With MACE-MPA-0 (machine-learned potential), we obtain for chalcopyrite ZnGeSb2 (I-42d) a B0 of 48 GPa.

With r2SCAN, we obtain for cubic HfCoNiIn (F-43m) (remark: doubtful) a B0 of 154 GPa.

Calculations on rhombohedral Rh6Al6SiGe2 (R-3) with PET-MAD-S 1.6 (machine-learned potential) yield a B0 of 164 GPa.

Calculations on monoclinic Sb2TeSe2 (C2/m) with rev-vdW-DF2 yield a B0 of 36 GPa.

With MACE-MPA-0 (machine-learned potential), we obtain for orthorhombic IrIn2O6 (Pnnm) a B0 of 82 GPa.

Calculations on orthorhombic Hf3V3Ag4 (Amm2) with MACE-MPA-0 (machine-learned potential) yield a B0 of 96 GPa.

With PET-MAD-S 1.6 (machine-learned potential), we obtain for Ga3PtAg12 (Im-3m) a B0 of 81 GPa.

Calculations on rhombohedral Co2PdNi2 (R-3m) with PBEsol yield a B0 of 225 GPa.

With PBEsol, we obtain for monoclinic MgLaAu2Zn2 (C2/m) a B0 of 87 GPa.

With PBEsol, we obtain for monoclinic Sr4Cu3AgZn2 (Cm) a B0 of 38 GPa.

Calculations on orthorhombic PbSn3TeSe3 (Amm2) with PBEsol yield a B0 of 44 GPa.

With MACE-MPA-0 (machine-learned potential), we obtain for triclinic Ge4Se7O (P1) a B0 of 16 GPa.

With PET-OMat-S (machine-learned potential), we obtain for trigonal Mg3LaAl8 (P3m1) a B0 of 65 GPa.

Calculations on Pd2Au3In (Fddd) with PBEsol yield a B0 of 168 GPa.

Calculations on tetragonal Al2SbP (P-4m2) with r2SCAN yield a B0 of 70 GPa.

Calculations on cubic MoW3 (Fm-3m) with EAM (force field) yield a B0 of 292 GPa.